{"compound": "low-density a-InGaZnO₄ (ρ = 4.75 g/cm³)", "system": "H atom (neighbours Ga at 1.62 Å (which has 3 O), In at 2.13 Å (4 O); nearest O at 2.80 and 2.80 Å) at an O vacancy holding two H (charge +2; as one H on metal and a hydroxyl; the missing O was bonded to 2 In and 1 Ga; nearest metals Ga at 1.7 Å, In at 2.0 Å, In at 2.3 Å, In at 3.6 Å and Zn at 4.6 Å)", "method": "LAK on r2SCAN geometries", "remark": "such values missed their lab check, which had only other elements; a learned potential made the glass", "²H C_Q [MHz]": 0.082, "quadrupolar asymmetry parameter ηQ": 0.10}
{"compound": "Hf₀.₅Zr₀.₅O₂ in the polar orthorhombic (Pca2₁) phase with anion-site N (9.38%) and compensating vacancies on 4.69% of the O sites", "system": "stress-free, one quasi-random Hf16Zr16O55N6 cell, single domain, axis 1 the long one and 3 along the polarization as counted from fluorite", "method": "PBEsol", "remark": "not checked against measurements; a more distorted form of the stress-free polar phase is lower", "C11 [GPa]": 359, "C22 [GPa]": 399, "C33 [GPa]": 380, "C23 [GPa]": 139, "C13 [GPa]": 121, "C12 [GPa]": 149}
{"compound": "amorphous SiO2 with 4.1 OH per nm²", "system": "(cyclopentadienyl)tris(dimethylamido)hafnium adsorbed, 1.45 nm² cell, gas at 10 Pa", "method": "transition-state theory on HSE06-D3(BJ)//r2SCAN+rVV10", "remark": "not checked against measurements; one patch of a glass that a learned potential made; the slab has a lower form", "base-10 logarithm of the equilibrium fractional coverage of the intact adsorbate at 250 °C, without reactions": -4.2}
{"compound": "amorphous multicomponent oxide with In, Ga and Zn cations in a mole ratio of 1:1:4", "system": "Zn atom (bonded to 4 O; 3.58 Å from the defect) at an O vacancy (charge 0; the missing O was bonded to 1 In, 1 Ga and 1 Zn; nearest metals Ga at 1.4 Å, In at 1.8 Å, Zn at 2.5 Å, In at 3.5 Å and In at 3.5 Å)", "method": "LAK on r2SCAN geometries", "remark": "such values missed their lab check; a learned potential made the glass", "zinc-67 quadrupolar coupling C_Q [MHz]": 25.3}
{"compound": "Si dangling bond, Si_3 backbonds, near the SiO₂/Si₀.₇₅Ge₀.₂₅(001) interface with Si₀.₇₅Ge₀.₂₅ pseudomorphic to Si", "system": "0.8 Å into the Si0.75Ge0.25 from interface 2, total charge 0, reaction: Si-H + H′2 → Si-H′ + HH′", "method": "RPBE", "remark": "one path at one site in one model; the same calculation in HSE06 missed its lab check", "E(initial) w.r.t. isolated passivated site (q = 0) + gas-phase H₂ [eV]": 0.57, "energy of the transition state with respect to a lone neutral passivated site and a free H₂ molecule [eV]": 2.92, "energy of the reaction end point, taking the isolated charge-neutral passivated site plus H₂(g) as zero [eV]": 0.57}
{"compound": "zincblende gallium monoarsenide", "system": "Si substituting for Ga adjacent to a missing As atom, net spin 0 μB at charge +2 and 1 μB at charge +1, in a metastable form at charge +2", "method": "r²SCAN", "remark": "one charge is never the lowest (negative U); the pair isn't bound at some charges; one vibration describes it poorly; such barriers missed their lab check, and real ones can be far lower", "Eb,n (classical, CC diagram, q = +2 before capture) [eV]": 0.28, "height of the crossing point above the initial-state minimum in the configuration coordinate diagram, hole capture at q = +1 [eV]": 0.06}
{"compound": "2H-tungsten(IV) sulfide", "space_group": "P6₃/mmc, no. 194", "system": "Nb substituting for W, in the growth that favours it most, with chemical potentials relative to the elements of -3.17 eV for Nb and -2.24 eV for W", "method": "r2SCAN+rVV10 with HSE06 band edges + a hydrogenic model with r2SCAN's band mass", "remark": "not checked against measurements", "formation energy E_f of the defect with charge 0 for a Fermi level at the top of the valence band [eV]": 0.10}
{"compound": "4H-carborundum", "space_group": "P6₃mc, no. 186", "system": "B substituting for C adjacent to N substituting for C, in its lowest form at each charge", "method": "HSE06", "remark": "not checked against measurements", "Ω_rel at q = 0 [Å3]": 2.1, "dE_f/dε for biaxial strain in the (001) plane, tension positive, q = 0 [meV/%]": -63, "rate of change of the formation energy with uniaxial-stress tensile strain along [100], q = 0, lowest value over orientations [meV/%]": -27, "strain sensitivity of the defect formation energy under [100] uniaxial tensile stress, signed maximum over orientations (q = 0) [meV/%]": -22}
{"compound": "bare C54-TiSi2(001)", "system": "reaction Hacac → C5H7O2* + H* (by C-H scission, with further changes of bonds; Hacac = acetylacetone (enol)), 1.57 nm² cell", "method": "r2SCAN+rVV10", "remark": "the slab has a lower form", "Bader charge on the reacting Ti atom in the transition state [e]": 1.29, "Bader charge on the reacting Si atom in the transition state [e]": -0.35, "Bader charge on the reacting C atom in the transition state [e]": -0.16, "Bader charge on the reacting H atom in the transition state [e]": -0.29}
{"compound": "ThCr2Si2-type LaPd₂As₂", "system": "r2SCAN structure", "method": "HSE06 + Boltzmann transport with a constant mean free path", "remark": "the same calculation in r2SCAN missed its lab check", "Hall carrier density at 295 K from the absolute value of the average Hall coefficient [×10²² cm⁻³]": 1.62, "ratio of Hall mobility to mean free path (in nm) at 295 K [cm2/V·s]": 1.99}
{"compound": "NiCuSb₂ (nickel copper antimonide)", "space_group": "P3̄m1, no. 164", "system": "r2SCAN structure", "method": "r2SCAN with spin–orbit coupling + Boltzmann transport with a constant relaxation time", "remark": "the same calculation in r2SCAN missed its lab check on Hall coefficients for a constant mean free path; the mean Hall coefficient's sign depends on the scattering that is assumed", "weak-field ordinary Hall coefficient at 295 K with the magnetic field along the a axis [×10⁻¹⁰ m³/C]": -0.249, "low-field ordinary RH (295 K, H ∥ c) [×10⁻¹⁰ m³/C]": 0.093, "orientationally averaged weak-field ordinary Hall coefficient at 295 K [×10⁻¹⁰ m³/C]": -0.135}
{"compound": "elementary step SiHN(CH₃)₂* + * → SiN(CH₃)₂* + H* on NbSi₂(101̄2) with Si termination", "method": "harmonic transition-state theory on optB88-vdW//rev-vdW-DF2", "remark": "the same calculation in rev-vdW-DF2 missed its lab check on barriers", "log10 of the reverse rate coefficient in s⁻¹ per surface site at 300 °C, for unit coverages of the reacting species": 9.2}